Computed values

rhombohedral V2O3, biaxially strained by +1% in the (11-20) plane by DFT-PBEsol -> length of lattice vector a 4.799 Å, unit-cell parameter c 14.37 Å, ρ 5.263 g/cc, avg. NN distance rNN 1.952 Å, minimum distance from O to its nearest neighbors 1.951 Å, longest O bond length in the first coordination shell 2.019 Å; vs lab value: unstrained V2O3 (corundum, R-3c): density = 5.0216 g/cm³ (298 K, X-ray diffraction); unstrained V2O3 (karelianite, R-3c): a = 4.954, c = 14.008 Å
Zn5GaSn [P4/mmm, no. 123] by OFR2 -> ΔHf 0.2 eV per atom
AgZn2GaSe4 [I-42m] by DFT-r2SCAN (remark: without LO-TO splitting) -> highest Γ-point phonon frequency 249 1/cm
Pb2Sn4Te3Se3 [C2/m, no. 12] by r²SCAN+rVV10 (remark: doubtful: the gap is so narrow that the bands may be crossed or inverted) -> theoretical band-gap energy 0.1 eV
Rb2NaTiOF5 [I4mm, no. 107] by WC -> directionally averaged hole effective mass (harmonic mean) 4.126 m_0
Ga2Al4N3As3 [Cm, no. 8], ε_[100] = +1.6%, uniaxial by TM -> density of electronic states g(E) within roughly 0.4 eV on either side of the Fermi level 0.077 states/eV per atom
Ga7P3As2Sb2 [R3m, no. 160], [11-20]–[0001] shear strain: +3.6% by DFT-PBEsol -> theoretical band-gap energy 0.0 eV
PbAu2ZnGa [P3m1, no. 156] by PET-MAD-S 1.6 (machine-learned potential) (remark: doubtful: it relaxed to a cell whose proportions differ from the given one's by over 8%) -> ΔHf -0.1 eV per atom
Sc4AsSb2Bi [P2/m, no. 10] by DFT-PBEsol -> average volume per atom 24 Å³ per atom
W5Cu [Cmmm, no. 65] by DFT-r2SCAN -> density of electronic states g(E) within roughly 0.4 eV on either side of the Fermi level 0.778 states/eV per atom, maximum zone-centre vibrational frequency of the computational cell 207.1 1/cm
MgCN2 [R-3m, no. 166], biaxially strained by -1% in the (0001) plane by DFT-r2SCAN -> strain energy 1.282 meV/atom, mean biaxial stress (tension positive) -1.928 GPa
InGaNAs [Pmc21] by r²SCAN+rVV10 (remark: doubtful: it includes the strain energy of another functional's geometry) -> ΔHf -0.3 eV per atom
Fr2KBr3 [P-3m1] by mBEEF -> theoretical band-gap energy 4.8 eV
YNiHgSi2 [I-4m2, no. 119] by optB86b-vdW -> ΔHf -0.4 eV per atom
FrKF2 [R-3m] by DFT-HSE06 -> theoretical min. direct gap 7.065 eV
InGa4As2Sb3 [R3m], -1.5% uniaxial strain along [0001] by DFT-PBEsol (remark: without LO-TO splitting) -> highest Γ-point phonon frequency 254 1/cm
MgCd4TeS4 [Imm2, no. 44] by DFT-r2SCAN -> ΔHf -0.9 eV per atom
Mg2SiO4 [Imma, no. 74] by DFT-r2SCAN -> εs 10; vs lab value: Mg2SiO4 (forsterite, Pnma): static permittivity = 6.2 (298 K)
CaCuF6 [R-3], +1.6% biaxial strain in the (0001) plane by DFT-r2SCAN (remark: without LO-TO splitting) -> highest Γ-point phonon frequency 568 1/cm
MgRhPtAu [Pmmm, no. 47] by DFT-r2SCAN -> average volume per atom 15 Å³ per atom
TiSi2C3 [P3m1, no. 156] by GW (G0W0 from HSE06) -> theoretical min. direct gap 2.113 eV
MgZnYSi2 [Pmmm, no. 47] by DFT-HSE06 -> theoretical band-gap energy 0.0 eV
ScZr2Al6 [P6/mmm] by LAK -> density of electronic states g(E) within roughly 0.2 eV on either side of the Fermi level 0.330 states/eV per atom
Cu2In2Sb [P-3m1, no. 164] by DFT-PBEsol -> density of electronic states g(E) within roughly 0.2 eV on either side of the Fermi level 0.413 states/eV per atom
Zn4O3S [I-42m, no. 121], P = 12 GPa by LMBJ -> theoretical band-gap energy 2.8 eV
ZrTiZn2Si4 [P4mm, no. 99] by DFT-PBEsol -> density of electronic states g(E) within roughly 0.2 eV on either side of the Fermi level 0.315 states/eV per atom, Voigt–Reuss–Hill shear modulus 87.47 GPa, Young's modulus E in the Hill approximation 213.8 GPa, single-crystal elastic constant C11 243.4 GPa, single-crystal elastic constant C12 98.24 GPa, single-crystal elastic constant C13 69.11 GPa
scheelite-type SrZnF4 by DFT-HSE06 -> theoretical min. direct gap 7.501 eV
CoPtGe2Si2 [R-3m, no. 166], lattice fixed to that of CoNiGe2Si2 by rev-vdW-DF2 -> density of electronic states g(E) within roughly 0.2 eV on either side of the Fermi level 0.199 states/eV per atom
IrGaS [Pmn21, no. 31] by DFT-HSE06 -> speed of sound (shear waves, polycrystal) 3.045 km s⁻¹, elastic Debye temperature θD 397.5 K
ordered Cs0.5Rb0.5Au [P4/mmm, no. 123] by r²SCAN+D3(BJ) -> CBM effective mass 0.25 m_0
Ag2CdVTe4 [I-42m, no. 121], ε_[001] = -1.5%, uniaxial by PBEsol+DMFT -> max. long-lived d moment (PM state) 1.402 μB, largest instantaneous d-shell magnetic moment 2.233 μB, m*/m_band 2.404
YPdAs [F-43m, no. 216] by DFT-r2SCAN -> average volume per atom 21 Å³ per atom